Simulation summary

With r2SCAN+U, we obtain for hexagonal FeInO3 a maximum on-site magnetic moment of 3.84 Bohr magnetons, a net magnetization of 0.00 T and an energy advantage of parallel spin alignment over the best alternative arrangement of -190 meV per magnetic atom.
Calculations on triclinic CaNiScO4 (space group P-1) with r2SCAN+U (remark: the magnetic order is undecided) yield a maximum on-site magnetic moment of 1.06 Bohr magnetons, a net magnetization of 0.15 T, a spin polarization ratio at the Fermi energy (absolute value) of 100 % and an energy advantage of parallel spin alignment over the best alternative arrangement of 0.0 meV per magnetic atom.
With r²SCAN, we obtain for rhombohedral NiAuS2 (space group R-3m) a maximum on-site magnetic moment of 0.81 Bohr magnetons, a net magnetization of 0.00 T, a spin polarization ratio at the Fermi energy (absolute value) of 0.00 % and an energy advantage of parallel spin alignment over the best alternative arrangement of -8 meV per magnetic atom.
Calculations on cubic TiMnRuAl (space group F-43m) with GGA-PBEsol yield a maximum on-site magnetic moment of 1.96 Bohr magnetons, a net magnetization of 0.42 T, a spin polarization ratio at the Fermi energy (absolute value) of 94 % and an energy advantage of parallel spin alignment over the best alternative arrangement of 15 meV per magnetic atom.
With r²SCAN, we obtain for Mg2IrO4 (space group I4/mmm) (remark: the magnetic order is undecided) a maximum on-site magnetic moment of 0.42 Bohr magnetons, a net magnetization of 0.15 T, a spin polarization ratio at the Fermi energy (absolute value) of 60 % and an energy advantage of parallel spin alignment over the best alternative arrangement of 4 meV per magnetic atom.
With r²SCAN, we obtain for orthorhombic Fe4CoB3 (space group Cmcm) a maximum on-site magnetic moment of 2.96 Bohr magnetons, a net magnetization of 1.73 T, a spin polarization ratio at the Fermi energy (absolute value) of 45 % and an energy advantage of parallel spin alignment over the best alternative arrangement of 10 meV per magnetic atom.
Calculations on orthorhombic V9Fe4B2 (space group Cmmm) with r²SCAN yield a maximum on-site magnetic moment of 2.34 Bohr magnetons, a net magnetization of 0.00 T and a spin polarization ratio at the Fermi energy (absolute value) of 0.00 %.
With r2SCAN+rVV10, we obtain for tetragonal CoZnPF (space group P4/nmm) (remark: the magnetic order is undecided) a maximum on-site magnetic moment of 0.13 Bohr magnetons, a net magnetization of 0.04 T, a spin polarization ratio at the Fermi energy (absolute value) of 6 % and an energy advantage of parallel spin alignment over the best alternative arrangement of 1 meV per magnetic atom.
Calculations on hexagonal HfMnZn2 (space group P6_3mc) with r²SCAN yield a maximum on-site magnetic moment of 3.98 Bohr magnetons, a net magnetization of 0.00 T, a spin polarization ratio at the Fermi energy (absolute value) of 0.00 % and an energy advantage of parallel spin alignment over the best alternative arrangement of -40 meV per magnetic atom.
With r²SCAN, we obtain for rhombohedral Mn2CuBe7Al2 (space group R-3m) a maximum on-site magnetic moment of 2.77 Bohr magnetons, a net magnetization of 0.00 T, a spin polarization ratio at the Fermi energy (absolute value) of 0.00 % and an energy advantage of parallel spin alignment over the best alternative arrangement of -95 meV per magnetic atom.
With r2SCAN+U, we obtain for tetragonal CuAl2O4 (space group I-4) (remark: the magnetic order is undecided) a maximum on-site magnetic moment of 0.74 Bohr magnetons, a net magnetization of 0.14 T and an energy advantage of parallel spin alignment over the best alternative arrangement of 0.0 meV per magnetic atom.
Calculations on cubic CrN (space group Pm-3m) with r²SCAN yield a maximum on-site magnetic moment of 1.02 Bohr magnetons, a net magnetization of 0.15 T, a spin polarization ratio at the Fermi energy (absolute value) of 21 % and an energy advantage of parallel spin alignment over the best alternative arrangement of -6.2 meV per magnetic atom. In the lab, CrN (phase not stated) shows an ordered moment of 2.36 μB (for Cr, 4.2 K, low-temperature distorted phase, neutron diffraction).